Relaxed structures from a DFT study of these cases:
- a Se vacancy with added N near the interface of amorphous Al2O3 on monolayer WSe2
- a Se vacancy near the interface of amorphous Al2O3 on monolayer WSe2

They can include metastable forms and reference structures, such as a clean host or a free molecule. Learned potentials proposed many of the starting structures, and made any amorphous part.

A periodic cell (Al64H8NO100Se31W16, charge -1), relaxed in r2SCAN+rVV10:
220
Lattice="13.1978 0 0 0 11.4296 0 0 0 19.3007" pbc="T T T"
Se 10.592 0.576 1.384
Se 0.689 0.549 1.625
Se 3.996 0.561 1.614
Se 7.311 0.557 1.62
Se 2.337 3.416 1.62
Se 5.653 3.408 1.629
Se 3.994 6.249 1.61
Se 0.67 6.268 1.644
Se 7.314 6.26 1.618
Se 2.335 9.121 1.608
Se 5.641 9.128 1.601
Se 8.945 9.149 1.605
Se 12.242 9.154 1.615
Se 8.953 3.424 1.658
Se 12.197 3.462 1.707
Se 10.598 6.299 1.672
W 9.075 11.109 3.23
W 12.113 11.117 3.231
W 10.578 2.313 3.267
W 0.694 2.467 3.293
W 3.989 2.464 3.291
W 7.304 2.459 3.301
W 2.339 5.315 3.291
W 5.655 5.317 3.288
W 8.958 5.333 3.316
W 12.227 5.353 3.347
W 0.69 8.186 3.286
W 3.992 8.159 3.26
W 7.29 8.18 3.266
W 10.591 8.21 3.29
W 2.351 11.025 3.275
W 5.646 11.028 3.277
N 10.589 0.551 4.245
Se 0.635 0.547 4.906
Se 7.371 0.532 4.93
Se 3.997 6.264 4.944
Se 2.356 9.117 4.93
Se 5.629 9.118 4.921
Se 8.949 9.197 4.917
Se 12.217 9.224 4.935
Se 3.998 0.556 4.955
Se 2.337 3.413 4.963
Se 5.648 3.41 4.961
Se 8.986 3.363 4.969
Se 12.196 3.355 4.963
Se 0.697 6.281 4.978
Se 7.3 6.286 4.957
Se 10.584 6.324 4.984
H 1.728 11.149 7.039
H 1.451 8.061 7.064
H 9.53 6.31 7.398
H 7.463 8.668 7.636
O 12.334 0.689 7.66
O 9.711 10.386 7.748
O 6.967 9.492 7.78
O 1.492 10.6 7.8
O 1.392 2.324 7.904
O 9.442 5.526 7.946
O 1.328 7.727 7.967
Al 10.63 0.507 8.066
O 6.859 6.225 8.145
O 4.215 7.599 8.09
O 9.107 1.248 8.205
O 6.636 0.607 8.344
O 7.051 3.495 8.31
O 12.136 9.065 8.334
Al 8.035 11.004 8.339
O 4.272 2.025 8.389
Al 12.962 2.268 8.431
O 11.637 3.319 8.378
O 12.025 6.091 8.358
O 4.375 4.828 8.519
Al 5.323 9.025 8.454
O 4.236 10.399 8.594
Al 13.008 10.659 8.562
Al 5.357 3.39 8.678
Al 12.869 7.483 8.695
Al 10.9 4.83 8.832
Al 7.928 5.053 8.81
Al 5.348 6.398 8.876
Al 5.056 0.514 8.977
Al 2.724 7.42 9.014
Al 10.563 9.535 9.024
Al 2.6 2.1 9.061
Al 8.221 2.418 9.089
Al 2.454 10.37 9.349
O 9.285 3.786 9.533
O 11.353 11.118 9.636
O 2.293 5.941 9.841
O 5.918 8.114 9.806
O 9.751 8.295 9.861
O 2.699 0.567 10.006
O 0.723 10.183 10.011
O 8.353 10.575 10.085
O 13.151 1.811 10.21
Al 3.589 4.702 10.18
O 2.884 8.76 10.194
O 2.459 3.275 10.416
O 5.268 3.469 10.516
O 0.113 7.514 10.452
O 4.902 6.009 10.64
O 5.091 0.71 10.723
O 7.727 1.835 10.652
O 7.578 5.112 10.661
O 10.617 5.58 10.651
Al 11.947 0.797 11.127
Al 0.99 6.059 11.101
Al 8.505 9.045 11.093
O 0.044 4.533 11.243
Al 9.204 4.501 11.234
Al 10.673 7.333 11.262
Al 8.541 0.365 11.433
Al 13.171 9.286 11.355
Al 6.131 1.896 11.547
Al 0.89 2.875 11.48
Al 5.73 7.734 11.48
O 10.23 0.998 11.641
Al 6.008 4.824 11.582
Al 3.512 0.684 11.651
O 11.445 8.933 11.688
O 9.061 7.539 11.961
Al 2.982 8.751 11.982
O 6.878 9.005 12.006
O 10.425 3.544 12.149
Al 11.706 4.798 12.155
O 12.623 10.907 12.228
O 3.599 10.433 12.39
O 1.867 1.072 12.536
O 1.999 6.28 12.472
O 1.3 8.942 12.531
O 9.057 10.165 12.469
O 7.045 0.501 12.554
O 12.549 1.92 12.631
O 6.594 3.371 12.647
O 6.423 6.436 12.634
O 11.662 6.553 12.634
O 4.364 7.87 12.622
O 4.303 1.964 12.789
O 1.784 3.532 13.046
O 4.499 4.847 13.015
O 8.734 5.186 13.119
Al 8.086 6.822 13.144
Al 10.817 10.077 13.051
Al 10.578 1.992 13.204
Al 0.312 0.576 13.458
Al 7.356 9.736 13.585
Al 2.623 5.185 13.698
O 8.723 2.274 13.757
O 12.213 4.364 13.81
Al 4.985 6.552 13.796
Al 2.735 2.036 13.881
Al 5.198 3.294 13.91
Al 7.972 3.854 13.933
O 10.798 0.152 14.036
Al 7.507 1.075 14.139
Al 3.944 10.454 14.122
Al 11.802 7.145 14.267
O 7.879 8.112 14.335
Al 1.176 9.044 14.273
Al 0.476 3.627 14.354
O 10.967 8.766 14.356
O 5.575 10.034 14.61
O 0.492 10.623 14.689
O 0.948 1.943 14.839
O 3.552 6.275 14.822
O 2.876 9.178 14.833
O 7.926 10.94 14.781
O 3.337 0.536 14.855
O 6.14 1.887 14.926
O 3.66 3.28 14.941
O 6.54 4.393 14.86
O 0.207 7.719 14.928
O 10.978 2.397 14.958
O 1.403 4.982 15.026
Al 11.206 4.134 15.304
O 11.081 6.018 15.44
O 5.828 7.048 15.443
Al 10.643 0.733 15.721
O 9.361 4.246 15.846
Al 7.553 7.721 16.073
Al 10.562 9.028 16.102
O 12.793 3.685 16.228
Al 4.386 6.511 16.336
O 8.945 1.281 16.374
Al 5.767 10.224 16.391
O 12.256 0.609 16.512
O 9.406 7.787 16.499
O 9.931 10.561 16.53
Al 0.2 10.657 16.521
Al 8.238 10.989 16.535
Al 3.225 0.597 16.629
Al 0.309 1.936 16.641
Al 6.615 4.777 16.565
Al 9.636 6.014 16.625
Al 6.085 1.844 16.701
Al 3.618 3.558 16.703
Al 0.878 4.888 16.701
Al 3.027 9.04 16.655
Al 0.185 7.888 16.757
O 7.183 9.297 16.813
O 7.76 6.063 16.855
O 12.152 9.153 16.861
O 1.522 0.569 17.049
Al 8.969 2.899 16.989
O 4.839 4.875 16.984
O 1.341 9.251 16.988
O 4.072 10.461 16.952
O 6.595 0.229 17.072
O 4.334 1.952 17.15
O 7.157 3.185 17.253
O 2.015 3.685 17.321
O 0.374 6.349 17.448
O 3.73 7.678 17.356
O 10.286 2.917 18.13
O 10.467 5.515 18.083
H 11.342 5.891 18.229
H 10.465 3.869 18.34
O 12.864 2.198 18.383
H 11.874 2.401 18.359
H 0.078 2.829 18.991

A periodic cell (Al64H8NO100Se31W16, charge -1), relaxed in r2SCAN+rVV10:
220
Lattice="13.1978 0 0 0 11.4296 0 0 0 19.3007" pbc="T T T"
Se 10.756 0.712 1.381
Se 0.854 0.694 1.623
Se 4.16 0.707 1.601
Se 7.478 0.702 1.605
Se 5.819 3.549 1.62
Se 2.502 3.556 1.615
Se 0.84 6.413 1.645
Se 4.162 6.386 1.598
Se 7.485 6.397 1.606
Se 2.5 9.268 1.59
Se 5.808 9.27 1.58
Se 9.114 9.29 1.592
Se 12.41 9.299 1.609
Se 9.12 3.567 1.657
Se 12.369 3.604 1.701
Se 10.77 6.44 1.663
W 4.156 8.305 3.24
W 7.455 8.32 3.247
W 9.238 11.249 3.219
W 12.277 11.259 3.227
W 10.745 2.451 3.262
W 0.862 2.61 3.292
W 4.156 2.605 3.284
W 7.469 2.599 3.292
W 2.515 5.454 3.286
W 5.824 5.459 3.278
W 9.127 5.477 3.31
W 12.39 5.494 3.343
W 0.863 8.341 3.278
W 10.759 8.35 3.281
W 2.519 11.166 3.265
W 5.812 11.171 3.258
N 10.751 0.691 4.239
Se 0.801 0.685 4.905
Se 4.167 0.693 4.942
Se 7.531 0.67 4.919
Se 4.172 6.412 4.931
Se 7.466 6.433 4.947
Se 2.53 9.264 4.923
Se 5.793 9.261 4.897
Se 9.109 9.336 4.9
Se 12.383 9.367 4.93
Se 9.15 3.502 4.961
Se 12.36 3.496 4.96
Se 2.506 3.551 4.963
Se 5.815 3.552 4.952
Se 0.873 6.432 4.959
Se 10.748 6.466 4.985
H 1.349 7.469 7.022
H 1.691 11.091 7.026
H 9.496 6.272 7.393
O 12.3 0.647 7.662
H 7.427 8.618 7.689
O 6.934 9.448 7.808
O 9.673 10.359 7.769
O 1.454 10.574 7.808
O 1.355 2.316 7.914
O 9.405 5.489 7.942
O 1.272 7.646 7.979
Al 10.597 0.482 8.083
O 6.816 6.19 8.146
O 4.171 7.562 8.109
O 9.069 1.217 8.223
O 6.595 0.568 8.343
O 7.012 3.462 8.323
O 4.233 1.992 8.4
Al 12.925 2.23 8.435
O 11.583 3.265 8.377
O 11.991 6.038 8.37
O 12.087 9.019 8.351
Al 7.997 10.971 8.354
O 4.334 4.793 8.534
Al 5.282 8.989 8.474
O 4.197 10.365 8.605
Al 12.971 10.611 8.555
Al 5.319 3.356 8.691
Al 12.818 7.437 8.722
Al 10.856 4.783 8.837
Al 7.889 5.023 8.814
Al 5.308 6.362 8.888
Al 5.018 0.48 8.984
Al 2.676 7.378 9.03
Al 10.521 9.506 9.045
Al 2.559 2.068 9.07
Al 8.184 2.389 9.103
Al 2.412 10.337 9.35
O 9.248 3.759 9.542
O 11.316 11.088 9.647
O 5.88 8.075 9.821
O 2.266 5.902 9.878
O 9.705 8.264 9.876
O 2.655 0.533 10.013
O 0.679 10.143 10.012
O 8.308 10.544 10.101
O 13.111 1.781 10.218
Al 3.557 4.66 10.202
O 2.833 8.725 10.198
O 2.423 3.235 10.433
O 5.227 3.436 10.529
O 0.07 7.478 10.472
O 5.05 0.678 10.73
O 7.684 1.804 10.663
O 7.539 5.082 10.668
O 10.575 5.55 10.662
O 4.87 5.973 10.653
Al 11.907 0.763 11.134
Al 0.95 6.024 11.122
Al 8.457 9.012 11.107
Al 9.163 4.473 11.245
O 0.001 4.499 11.256
Al 10.627 7.3 11.278
Al 8.498 0.333 11.447
Al 13.128 9.257 11.365
Al 0.848 2.841 11.49
Al 5.686 7.694 11.492
Al 6.088 1.862 11.56
Al 5.973 4.791 11.593
Al 3.469 0.65 11.658
O 10.189 0.964 11.65
O 11.402 8.9 11.701
O 9.015 7.506 11.975
Al 2.938 8.72 11.988
O 6.83 8.97 12.019
O 10.382 3.511 12.159
Al 11.663 4.765 12.167
O 12.586 10.875 12.234
O 3.558 10.399 12.398
O 1.825 1.036 12.547
O 1.943 6.25 12.503
O 1.258 8.912 12.541
O 9.011 10.131 12.482
O 7.001 0.47 12.565
O 12.506 1.887 12.641
O 4.316 7.833 12.629
O 6.551 3.339 12.658
O 6.378 6.399 12.65
O 11.611 6.518 12.651
O 4.26 1.93 12.798
O 4.451 4.812 13.026
O 1.739 3.496 13.059
O 8.69 5.153 13.129
Al 10.769 10.039 13.064
Al 10.536 1.958 13.212
Al 8.042 6.788 13.159
Al 0.269 0.54 13.468
Al 7.306 9.7 13.598
Al 2.575 5.149 13.716
O 8.68 2.24 13.765
O 12.167 4.331 13.823
Al 4.936 6.516 13.807
Al 2.692 2.001 13.89
Al 5.153 3.261 13.919
Al 7.931 3.822 13.949
O 10.755 0.116 14.045
Al 3.897 10.419 14.131
Al 7.464 1.041 14.151
Al 11.754 7.107 14.284
O 7.832 8.078 14.348
Al 1.131 9.005 14.282
Al 0.43 3.59 14.366
O 10.918 8.728 14.37
O 5.527 9.998 14.621
O 0.446 10.585 14.699
O 3.505 6.239 14.836
O 2.829 9.143 14.844
O 7.878 10.904 14.792
O 3.291 0.501 14.865
O 0.901 1.906 14.851
O 6.095 1.853 14.936
O 6.494 4.359 14.87
O 0.16 7.681 14.941
O 10.931 2.361 14.968
O 3.615 3.245 14.952
O 1.357 4.941 15.043
Al 11.159 4.098 15.315
O 11.035 5.981 15.463
O 5.779 7.015 15.455
Al 10.596 0.695 15.729
O 9.307 4.211 15.846
Al 7.503 7.686 16.085
Al 10.513 8.992 16.115
O 12.743 3.648 16.241
Al 4.338 6.477 16.349
O 8.895 1.244 16.375
Al 5.718 10.189 16.403
O 12.208 0.57 16.52
O 9.357 7.751 16.512
O 9.883 10.526 16.542
Al 0.152 10.618 16.53
Al 8.189 10.952 16.545
Al 3.175 0.561 16.639
Al 6.564 4.741 16.576
Al 9.583 5.978 16.64
Al 6.036 1.808 16.71
Al 0.259 1.899 16.654
Al 3.568 3.522 16.714
Al 0.828 4.849 16.717
Al 2.979 9.005 16.667
Al 0.138 7.85 16.771
O 7.135 9.262 16.825
O 7.708 6.027 16.867
O 12.103 9.114 16.874
Al 8.917 2.862 16.986
O 4.789 4.84 16.996
O 1.293 9.213 17.001
O 4.024 10.427 16.964
O 6.547 0.193 17.084
O 1.473 0.531 17.06
O 4.285 1.916 17.16
O 7.109 3.149 17.261
O 1.965 3.644 17.336
O 3.683 7.645 17.369
O 0.327 6.31 17.463
O 10.241 2.879 18.119
O 10.387 5.478 18.113
H 11.806 2.356 18.349
H 10.41 3.831 18.339
H 11.26 5.854 18.269
O 12.799 2.16 18.391
H 13.189 2.815 18.99

A periodic cell (Al64H8NO100Se31W16, net moment 1 μB), relaxed in r2SCAN+rVV10:
220
Lattice="13.1978 0 0 0 11.4296 0 0 0 19.3007" pbc="T T T"
Se 10.505 0.622 1.366
Se 0.609 0.603 1.616
Se 3.905 0.617 1.61
Se 7.212 0.615 1.607
Se 2.251 3.471 1.61
Se 5.555 3.465 1.618
Se 8.853 3.474 1.643
Se 0.584 6.315 1.631
Se 3.902 6.306 1.599
Se 7.216 6.309 1.612
Se 2.244 9.176 1.604
Se 5.554 9.183 1.596
Se 8.857 9.186 1.593
Se 12.15 9.189 1.603
Se 12.12 3.506 1.688
Se 10.503 6.331 1.659
W 8.972 11.149 3.213
W 12.038 11.155 3.217
W 10.49 2.376 3.251
W 0.61 2.519 3.284
W 3.899 2.519 3.285
W 7.205 2.513 3.289
W 2.251 5.369 3.283
W 5.557 5.371 3.281
W 8.856 5.375 3.307
W 12.144 5.392 3.332
W 0.593 8.229 3.275
W 3.904 8.214 3.254
W 7.206 8.228 3.258
W 10.501 8.243 3.277
W 2.26 11.085 3.27
W 5.559 11.088 3.269
N 10.5 0.6 4.171
Se 0.551 0.602 4.897
Se 3.909 0.612 4.948
Se 7.275 0.591 4.916
Se 12.115 3.407 4.948
Se 3.905 6.32 4.94
Se 7.203 6.336 4.95
Se 2.261 9.169 4.918
Se 5.546 9.175 4.915
Se 8.864 9.236 4.9
Se 12.123 9.257 4.919
Se 8.884 3.413 4.952
Se 2.251 3.47 4.96
Se 5.554 3.466 4.956
Se 0.608 6.327 4.967
Se 10.495 6.355 4.973
H 1.468 8.162 7.109
H 1.742 11.213 7.099
H 9.552 6.336 7.456
O 12.336 0.674 7.665
H 7.471 8.597 7.715
O 6.985 9.438 7.78
O 9.728 10.362 7.751
O 1.502 10.592 7.8
O 1.412 2.272 7.891
O 9.463 5.515 7.945
O 1.352 7.721 7.965
Al 10.64 0.483 8.096
O 6.882 6.21 8.139
O 4.238 7.579 8.088
O 9.116 1.228 8.197
O 6.636 0.547 8.309
O 7.076 3.473 8.306
O 12.039 6.093 8.333
O 12.158 9.054 8.325
Al 8.046 10.965 8.347
O 4.293 2.004 8.383
Al 12.981 2.251 8.436
O 11.674 3.323 8.358
O 4.401 4.806 8.513
Al 5.336 9.006 8.469
O 4.241 10.376 8.589
Al 13.02 10.65 8.577
Al 5.382 3.367 8.685
Al 12.893 7.473 8.698
Al 10.928 4.826 8.832
Al 7.949 5.037 8.813
Al 5.372 6.379 8.881
Al 5.069 0.487 8.972
Al 2.747 7.403 9.015
Al 10.584 9.508 9.029
Al 2.621 2.078 9.059
Al 8.257 2.41 9.094
Al 2.467 10.349 9.36
O 9.318 3.772 9.532
O 11.369 11.095 9.645
O 2.305 5.921 9.827
O 5.936 8.091 9.814
O 9.77 8.269 9.86
O 2.717 0.548 10.005
O 0.739 10.161 10.016
O 8.374 10.552 10.088
O 13.168 1.791 10.207
Al 3.603 4.685 10.171
O 2.904 8.738 10.198
O 2.475 3.257 10.405
O 5.29 3.445 10.516
O 0.129 7.493 10.453
O 7.741 1.808 10.639
O 10.647 5.567 10.647
O 4.916 5.984 10.638
O 5.111 0.685 10.717
O 7.6 5.09 10.658
Al 11.967 0.784 11.139
Al 1.013 6.041 11.101
Al 8.532 9.025 11.103
O 0.069 4.515 11.245
Al 9.234 4.492 11.234
Al 10.701 7.315 11.267
Al 8.561 0.346 11.436
Al 13.191 9.268 11.364
Al 6.146 1.874 11.542
Al 0.913 2.854 11.485
Al 5.757 7.724 11.491
O 10.249 0.986 11.643
Al 6.023 4.808 11.58
Al 3.533 0.661 11.651
O 11.464 8.918 11.685
O 9.089 7.52 11.967
Al 3.002 8.721 11.989
O 6.906 8.991 12.013
O 10.449 3.53 12.15
Al 11.734 4.78 12.16
O 12.643 10.889 12.234
O 3.618 10.411 12.39
O 1.887 1.06 12.533
O 2.036 6.269 12.462
O 1.32 8.923 12.536
O 9.082 10.151 12.473
O 7.066 0.49 12.551
O 12.573 1.905 12.628
O 6.614 3.35 12.64
O 6.45 6.418 12.632
O 11.69 6.536 12.636
O 4.392 7.852 12.631
O 4.327 1.945 12.785
O 1.813 3.518 13.046
O 4.528 4.829 13.018
O 8.759 5.166 13.116
Al 10.843 10.064 13.055
Al 10.6 1.979 13.212
Al 8.114 6.804 13.151
Al 0.335 0.561 13.462
Al 7.384 9.717 13.595
Al 2.654 5.175 13.696
O 8.746 2.259 13.769
O 12.239 4.346 13.813
Al 5.018 6.533 13.803
Al 2.76 2.02 13.879
Al 5.217 3.275 13.91
Al 7.972 3.829 13.896
O 10.823 0.142 14.039
Al 7.524 1.06 14.136
Al 3.971 10.437 14.12
Al 11.834 7.132 14.269
O 7.911 8.095 14.342
Al 1.202 9.034 14.277
Al 0.506 3.618 14.356
O 10.999 8.753 14.358
O 5.602 10.02 14.612
O 0.517 10.612 14.695
O 0.968 1.928 14.838
O 3.584 6.258 14.827
O 2.902 9.163 14.835
O 7.952 10.932 14.786
O 3.36 0.52 14.852
O 6.161 1.873 14.926
O 3.683 3.263 14.944
O 6.572 4.378 14.857
O 0.238 7.706 14.933
O 11.008 2.383 14.967
O 1.43 4.975 15.022
Al 11.237 4.124 15.311
O 5.865 7.026 15.45
O 11.123 6.01 15.45
Al 10.667 0.716 15.726
O 9.425 4.241 15.896
Al 7.589 7.705 16.083
Al 10.593 9.012 16.103
O 12.83 3.674 16.234
Al 4.42 6.497 16.341
O 8.987 1.269 16.403
Al 5.796 10.213 16.392
O 12.276 0.59 16.528
O 9.44 7.773 16.51
O 9.958 10.543 16.53
Al 0.226 10.64 16.526
Al 8.267 10.978 16.539
Al 3.249 0.587 16.625
Al 0.318 1.916 16.631
Al 6.654 4.766 16.561
Al 9.683 6.001 16.646
Al 6.114 1.834 16.701
Al 3.653 3.552 16.705
Al 0.915 4.886 16.699
Al 3.057 9.026 16.655
Al 0.213 7.875 16.758
O 7.211 9.284 16.82
O 7.799 6.047 16.874
O 12.181 9.14 16.869
Al 9.006 2.89 17.009
O 4.879 4.862 16.988
O 1.371 9.238 16.998
O 4.099 10.451 16.955
O 6.623 0.218 17.077
O 1.545 0.565 17.055
O 4.361 1.94 17.154
O 7.189 3.172 17.257
O 2.063 3.714 17.345
O 3.762 7.667 17.361
O 0.392 6.336 17.459
O 10.547 5.536 18.106
O 10.301 2.928 18.186
H 11.453 5.867 18.163
O 12.891 2.215 18.388
H 11.901 2.432 18.362
H 10.49 3.887 18.359
H 0.13 2.892 18.922

A periodic cell (Al64H8NO100Se31W16, net moment 1 μB), relaxed in r2SCAN+rVV10:
220
Lattice="13.1978 0 0 0 11.4296 0 0 0 19.3007" pbc="T T T"
Se 10.415 0.591 1.365
Se 0.519 0.57 1.617
Se 3.817 0.586 1.612
Se 7.121 0.583 1.609
Se 2.161 3.44 1.612
Se 5.465 3.434 1.619
Se 8.763 3.441 1.642
Se 0.492 6.282 1.631
Se 3.812 6.277 1.602
Se 7.123 6.279 1.615
Se 2.156 9.143 1.606
Se 5.465 9.152 1.601
Se 8.765 9.155 1.594
Se 12.059 9.157 1.602
Se 12.03 3.471 1.688
Se 10.409 6.298 1.659
W 8.883 11.118 3.214
W 11.948 11.123 3.217
W 10.4 2.344 3.252
W 0.519 2.486 3.285
W 3.809 2.488 3.287
W 7.115 2.482 3.29
W 2.16 5.339 3.284
W 5.466 5.34 3.284
W 8.764 5.342 3.308
W 12.053 5.359 3.331
W 0.502 8.197 3.275
W 3.815 8.183 3.258
W 7.117 8.197 3.263
W 10.411 8.211 3.276
W 2.171 11.053 3.27
W 5.47 11.057 3.273
N 10.411 0.569 4.17
Se 0.462 0.569 4.896
Se 7.186 0.562 4.918
Se 12.024 3.375 4.948
Se 3.813 6.289 4.944
Se 2.168 9.137 4.917
Se 5.458 9.144 4.922
Se 8.778 9.207 4.902
Se 12.033 9.224 4.918
Se 3.818 0.581 4.95
Se 2.159 3.439 4.959
Se 5.465 3.435 4.958
Se 8.794 3.382 4.953
Se 0.516 6.297 4.969
Se 7.112 6.304 4.953
Se 10.404 6.324 4.97
H 1.492 8.169 7.112
H 1.772 11.234 7.114
H 9.574 6.342 7.465
O 12.356 0.686 7.678
H 7.489 8.606 7.712
O 7.003 9.447 7.783
O 9.749 10.367 7.756
O 1.527 10.606 7.808
O 1.436 2.272 7.9
O 9.486 5.523 7.958
O 1.376 7.728 7.969
Al 10.661 0.488 8.106
O 4.261 7.585 8.095
O 9.138 1.235 8.205
O 6.907 6.219 8.15
O 6.659 0.554 8.319
O 7.1 3.48 8.315
O 12.059 6.109 8.339
O 12.185 9.066 8.327
O 4.317 2.011 8.392
Al 13.005 2.26 8.447
O 11.704 3.339 8.37
Al 8.067 10.971 8.355
O 4.426 4.814 8.522
Al 5.357 9.014 8.475
O 4.263 10.383 8.597
Al 13.044 10.661 8.585
Al 5.406 3.373 8.694
Al 12.918 7.485 8.704
Al 10.954 4.838 8.842
Al 7.973 5.045 8.823
Al 5.396 6.387 8.89
Al 5.092 0.494 8.982
Al 2.77 7.411 9.021
Al 10.609 9.514 9.031
Al 2.645 2.084 9.068
Al 8.281 2.417 9.103
Al 2.491 10.357 9.368
O 9.342 3.779 9.541
O 11.391 11.1 9.653
O 2.329 5.929 9.833
O 5.958 8.1 9.822
O 9.799 8.278 9.87
O 2.741 0.555 10.016
O 0.763 10.168 10.023
O 8.398 10.559 10.096
O 13.192 1.8 10.217
Al 3.627 4.694 10.179
O 2.927 8.745 10.206
O 2.499 3.265 10.412
O 5.315 3.452 10.525
O 0.152 7.503 10.46
O 7.765 1.815 10.647
O 4.94 5.991 10.647
O 5.136 0.692 10.726
O 7.625 5.098 10.667
O 10.673 5.575 10.656
Al 11.992 0.793 11.148
Al 1.038 6.051 11.108
Al 8.56 9.034 11.112
Al 9.259 4.5 11.243
O 0.095 4.525 11.253
Al 10.729 7.325 11.276
Al 8.586 0.354 11.444
Al 0.018 9.278 11.373
Al 0.939 2.864 11.494
Al 5.783 7.733 11.499
Al 6.171 1.882 11.551
Al 6.048 4.816 11.588
Al 3.558 0.668 11.661
O 10.274 0.994 11.652
O 11.491 8.928 11.699
O 9.117 7.528 11.975
Al 3.027 8.726 11.997
O 6.933 8.998 12.021
O 10.476 3.538 12.158
Al 11.76 4.789 12.168
O 12.671 10.9 12.242
O 3.643 10.417 12.398
O 1.914 1.068 12.543
O 2.065 6.28 12.467
O 1.345 8.932 12.545
O 9.108 10.16 12.482
O 7.092 0.497 12.56
O 12.599 1.914 12.638
O 6.64 3.359 12.648
O 6.477 6.427 12.64
O 11.718 6.545 12.644
O 4.419 7.861 12.639
O 4.354 1.953 12.793
O 4.554 4.837 13.027
O 1.84 3.528 13.053
O 8.785 5.174 13.124
Al 10.868 10.073 13.066
Al 10.627 1.989 13.22
Al 8.14 6.813 13.16
Al 0.361 0.571 13.47
Al 7.41 9.726 13.604
Al 2.681 5.186 13.702
O 8.773 2.268 13.777
O 12.266 4.355 13.82
Al 5.046 6.542 13.811
Al 2.787 2.029 13.888
Al 5.244 3.284 13.919
Al 7.998 3.838 13.903
O 10.851 0.151 14.049
Al 7.551 1.069 14.145
Al 3.998 10.445 14.128
Al 11.861 7.143 14.276
Al 1.229 9.045 14.285
Al 0.533 3.628 14.363
O 7.937 8.104 14.351
O 11.025 8.763 14.368
O 5.63 10.028 14.619
O 0.544 10.623 14.704
O 0.996 1.939 14.847
O 3.611 6.268 14.835
O 2.929 9.172 14.844
O 7.979 10.941 14.795
O 3.387 0.528 14.86
O 6.188 1.883 14.934
O 6.599 4.387 14.865
O 0.265 7.717 14.941
O 11.035 2.393 14.975
O 3.71 3.271 14.953
O 1.457 4.987 15.027
Al 11.264 4.134 15.318
O 11.15 6.02 15.455
O 5.893 7.033 15.46
Al 10.696 0.728 15.735
O 9.454 4.251 15.907
Al 7.618 7.714 16.093
Al 10.621 9.023 16.113
O 12.857 3.686 16.24
Al 4.446 6.506 16.35
O 9.015 1.28 16.413
Al 5.824 10.222 16.4
O 12.305 0.604 16.54
O 9.468 7.783 16.52
O 9.986 10.554 16.54
Al 0.254 10.653 16.535
Al 8.295 10.989 16.547
Al 3.278 0.596 16.634
Al 0.349 1.93 16.64
Al 6.681 4.777 16.569
Al 6.141 1.844 16.71
Al 3.68 3.56 16.713
Al 0.943 4.897 16.704
Al 9.714 6.011 16.654
Al 3.084 9.036 16.662
Al 0.241 7.887 16.766
O 7.239 9.293 16.828
O 7.828 6.057 16.884
O 12.209 9.152 16.878
Al 9.032 2.901 17.02
O 4.905 4.872 16.997
O 1.399 9.249 17.006
O 4.127 10.46 16.963
O 6.651 0.228 17.085
O 1.574 0.576 17.064
O 4.388 1.949 17.163
O 7.215 3.183 17.265
O 2.088 3.721 17.35
O 3.788 7.676 17.369
O 0.422 6.348 17.465
O 10.59 5.548 18.108
O 10.321 2.941 18.202
H 11.497 5.877 18.159
O 12.924 2.236 18.397
H 11.935 2.452 18.376
H 10.515 3.9 18.371
H 0.168 2.909 18.932
